* La2MnPd4As3 (P-4m2, No. 115): r²SCAN mean La Bader volume 21.7 Å3, mean Mn Bader volume 13.8 Å3, mean Pd Bader volume 19.6 Å3, mean As Bader volume 20.1 Å3
* SrCa8Ag2 (C2/m, No. 12): r²SCAN mean Sr Bader volume 35.3 Å3, mean Ca Bader volume 32.6 Å3, mean Ag Bader volume 64.2 Å3
* RbMgAlS3 (Cmcm, No. 63): r²SCAN mean Rb Bader volume 28.4 Å3, mean Mg Bader volume 5.8 Å3, mean Al Bader volume 5.0 Å3, mean S Bader volume 35.4 Å3
* Mg2Hg2RuO6 (C2/m, No. 12): r²SCAN mean Mg Bader volume 4.7 Å3, mean Hg Bader volume 22.8 Å3, mean Ru Bader volume 10.8 Å3, mean O Bader volume 13.9 Å3
* Ca2Au3Bi (Pmm2, No. 25): r²SCAN mean Ca Bader volume 14.1 Å3, mean Au Bader volume 28.0 Å3, mean Bi Bader volume 33.4 Å3
* BaCoIn6 (P4/mmm, No. 123): r²SCAN mean Ba Bader volume 29.1 Å3, mean Co Bader volume 17.9 Å3, mean In Bader volume 27.2 Å3
* La2PdN (Cmcm, No. 63): r²SCAN mean La Bader volume 22.4 Å3, mean Pd Bader volume 25.3 Å3, mean N Bader volume 17.7 Å3
* Ti8CN4 (P-4m2, No. 115): r²SCAN mean Ti Bader volume 11.5 Å3, mean C Bader volume 13.4 Å3, mean N Bader volume 11.6 Å3